| formula | symmetry | system | method | remark | result |
|---|---|---|---|---|---|
| magnesium metagermanate ilmenite | - | (10-11) surface plane, film thickness 12.3 Å | HSE06 | - | avg. NN distance r_NN 1.858 Å; slab thickness between the outermost nuclei 11.79 Å; smallest interatomic separation 1.724 Å |
| Pd₈Cu₃ | C2/m, #12 | (001) surface plane, film thickness 9.4 Å | r2SCAN | - | avg. NN distance r_NN 2.642 Å; slab thickness between the outermost nuclei 8.415 Å; smallest interatomic separation 2.630 Å |
| Sc3Pt2In | P4/mmm | (101) surface, 12.6 Å film | r2SCAN | - | avg. NN distance r_NN 2.752 Å; slab thickness between the outermost nuclei 11.30 Å; smallest interatomic separation 2.578 Å |
| LaFI2 | P63/mmc | sheet, 1 layer | r2SCAN+D3(BJ) | - | avg. NN distance r_NN 2.903 Å; height difference Δz between the highest and lowest atoms 4.461 Å; lattice parameter a 4.286 Å |
| ScAuAg | I4mm, #107 | (110) surface plane, film thickness 7.4 Å | r2SCAN | - | avg. NN distance r_NN 2.837 Å; slab thickness between the outermost nuclei 5.024 Å; smallest interatomic separation 2.809 Å |
| MnBiO₄ | - | (110)-oriented slab, thickness t ≈ 8 Å (ordered-cell indices), Se substitution at the outermost O sites | PBEsol | - | avg. NN distance r_NN 1.983 Å; height difference Δz between the highest and lowest atoms 9.334 Å; d_NN between a substituted site and the rest of the film 2.391 Å |
| ScTiSnN | P63mc | (10-10) surface, 13.7 Å film | r2SCAN | - | avg. NN distance r_NN 2.292 Å; slab thickness between the outermost nuclei 13.37 Å; smallest interatomic separation 2.001 Å |
| Zr₃RhGa₅ | P-62m, #189 | (10-10) surface plane, film thickness 11.4 Å | r2SCAN | - | avg. NN distance r_NN 2.606 Å; slab thickness between the outermost nuclei 10.07 Å; smallest interatomic separation 2.514 Å |
| CaPt2AlSi | P4/nmm | (100) surface, 16.5 Å film | r2SCAN | - | avg. NN distance r_NN 2.560 Å; slab thickness between the outermost nuclei 14.72 Å; smallest interatomic separation 2.346 Å |
| La₂NiSb | Pnma, #62 | (010) surface plane, film thickness 6.7 Å | r2SCAN | - | avg. NN distance r_NN 2.660 Å; slab thickness between the outermost nuclei 4.737 Å; smallest interatomic separation 2.435 Å |
| ZrAu₂ | I4/mmm, #139 | (100) surface plane, film thickness 3.5 Å | r2SCAN | - | avg. NN distance r_NN 2.736 Å; slab thickness between the outermost nuclei 2.233 Å; smallest interatomic separation 2.736 Å |
| V₄GaGe | P4/mmm, #123 | (101) surface plane, film thickness 11.7 Å | r2SCAN | doubtful | avg. NN distance r_NN 2.564 Å; slab thickness between the outermost nuclei 10.72 Å; smallest interatomic separation 2.519 Å |
| α-Sr₂CrO₄ | I4/mmm, #139 | (001) surface plane, film thickness 18.8 Å | r2SCAN | - | avg. NN distance r_NN 2.104 Å; slab thickness between the outermost nuclei 16.62 Å; smallest interatomic separation 1.893 Å |
| CrZn₄ | I4/m, #87 | (110) surface plane, film thickness 8.4 Å | r2SCAN | - | avg. NN distance r_NN 2.584 Å; slab thickness between the outermost nuclei 7.188 Å; smallest interatomic separation 2.558 Å |
| La₂Hf₂O₅Se₂ | I4/mmm, #139 | (101) surface plane, film thickness 12.0 Å | HSE06 | - | avg. NN distance r_NN 2.271 Å; slab thickness between the outermost nuclei 10.87 Å; smallest interatomic separation 1.933 Å |
| Sr2PdGa10 | I4/mmm | (101) surface, 4.3 Å film | r2SCAN | - | avg. NN distance r_NN 2.639 Å; slab thickness between the outermost nuclei 3.465 Å; smallest interatomic separation 2.510 Å |
| HfPtGe | Pnma, #62 | (001) surface plane, film thickness 19.1 Å | r2SCAN | - | avg. NN distance r_NN 2.601 Å; slab thickness between the outermost nuclei 17.82 Å; smallest interatomic separation 2.496 Å |
| double perovskite Sr₂CeIrO₆ | - | (010) surface plane, film thickness 8.8 Å | PBEsol | - | avg. NN distance r_NN 2.085 Å; slab thickness between the outermost nuclei 7.711 Å; smallest interatomic separation 1.859 Å |
| scandium(III) telluride | Immm, #71 | (010) surface plane, film thickness 14.4 Å | HSE06 | - | avg. NN distance r_NN 2.859 Å; slab thickness between the outermost nuclei 12.67 Å; smallest interatomic separation 2.778 Å |
| Ru₄Pt | P6₃/mmc, #194 | (10-10) surface plane, film thickness 7.0 Å | r2SCAN | - | avg. NN distance r_NN 2.596 Å; slab thickness between the outermost nuclei 5.305 Å; smallest interatomic separation 2.563 Å |
| CdS | R3m | (11-20) surface, 8.2 Å film | HSE06 | - | avg. NN distance r_NN 2.479 Å; slab thickness between the outermost nuclei 6.566 Å; smallest interatomic separation 2.449 Å |
| Cs₂Rb₂AgAu₃S₂Se₂ | P1, #1 | - | HSE06 | - | avg. NN distance r_NN 2.725 Å; lattice parameter a 7.869 Å; unit cell dimension b 7.861 Å; lattice parameter c 8.062 Å; Ag–neighbour distance averaged over the 4 closest atoms 2.647 Å; Au–neighbour distance averaged over the 4 closest atoms 2.643 Å |
| Cd2SPo | I-42d | (110) surface, 8.9 Å film | HSE06 | - | avg. NN distance r_NN 2.602 Å; slab thickness between the outermost nuclei 7.367 Å; smallest interatomic separation 2.480 Å |
| CaLaIrCu | Amm2, #38 | (010) surface plane, film thickness 10.1 Å | r2SCAN | - | avg. NN distance r_NN 2.742 Å; slab thickness between the outermost nuclei 8.379 Å; smallest interatomic separation 2.512 Å |